Calculated properties

DFT-HSE06 run on Al2SiSe (I-42d, #122) finished: calculated smallest direct gap = 1.97 eV, mass density = 2.85 g/cc, energy above the lowest-energy combination of other phases = 68 meV/atom
DFT-HSE06 run on Be4SiO3N2 (I-4m2) finished: calculated smallest direct gap = 6.05 eV, mass density = 3.14 g/cc, energy above the lowest-energy combination of other phases = 34 meV/atom
strained cells' stresses (r²SCAN) run on Cu4MgNb2Te8 (I-4m2, #119), temperature: 600, bands: hse06, carriers: holes, doping: 19 finished: longitudinal elastic constant supplied to AMSET = 38 GPa
r²SCAN+rVV10 run on zinc-blende boron nitride, temperature: 300, grain: 20 finished: r2SCAN Boltzmann-transport lattice thermal conductivity κl along the best-conducting direction at 300 K = 867.82 W/(m·K), lattice contribution to the thermal conductivity at 300 K (directional average, single isotope per element, r2SCAN + BTE) = 1913.18 W/(m·K), 4ph scattering rate Γ_4ph normalised by the total rate for heat-carrying modes at 300 K (BTE with r2SCAN force constants) = 1.0 %, thermal-conductivity-weighted median phonon mean free path at 300 K from r2SCAN BTE calculations = 324.8 nm, lattice thermal conductivity κa at 300 K from r2SCAN BTE calculations = 867.82 W/(m·K), lattice thermal conductivity along the b axis at 300 K (BTE, r2SCAN) = 867.82 W/(m·K); vs lab value: thermal conductivity 760 W/(m K) (cubic, 300 K)
DFT-r2SCAN run on GaAl6Sb7 (P6_3, #173) finished: bulk modulus = 55 GPa
r²SCAN+rVV10 run on CuScTe2 (P3m1, #156) finished: cell volume per atom = 25.6 Å^3/atom
the Boltzmann equation for a metal (on r²SCAN's electron-phonon coupling, with PBEsol's spin-orbit correction) run on RhSn (Pnma, #62) finished: electron λ_mfp (300 K, r2SCAN, any SOC correction applied) = 8.3 nm, r2SCAN electron-phonon resistivity at 300 K, SOC-corrected where applicable = 17.22 μΩ cm, r2SCAN resistivity of a square wire of width 8 nm at 300 K, including any spin-orbit correction = 19.5 μΩ cm, τ_Drude(300 K) = 10.7 fs, resistivity along the most resistive direction divided by that along the least resistive (r²SCAN, any spin-orbit correction included) = 4.75, phonon-limited resistivity at 300 K along the most conductive direction (r2SCAN, with any spin-orbit correction) = 11.33 μΩ cm
DFT-r2SCAN run on ordered Mg0.75Zn0.25S (P-43m, #215) finished: cell volume per atom = 21.9 Å^3/atom
DFT-r2SCAN run on Ca4MgAl10C10 (P-3m1) finished: bulk modulus = 134 GPa
DFT-r2SCAN run on NaLiInBi (P4/nmm) finished: mass density = 5.89 g/cc, energy above the lowest-energy combination of other phases = 54 meV/atom, cohesive energy per atom = 2.21 eV per atom, DOS at the Fermi level = 0.03 per eV per atom
PBE0 run on Cs2MgHfO4 (I-4) (remark: without LO-TO splitting) finished: highest phonon wavenumber at q = 0 (without LO–TO splitting) = 799 1/cm
DFT-HSE06 run on Ca2ThGeMo2O12 (I4_1/a, #88) finished: mass density = 5.49 g/cc, energy above the lowest-energy combination of other phases = 25 meV/atom